Q: What does DD-RSH-CAM give for CaV2O5 (Pmmn)?
A: The calculated HOMO-LUMO gap is 5.142 eV and the max. atomic spin moment ms is 0.825 Bohr magnetons.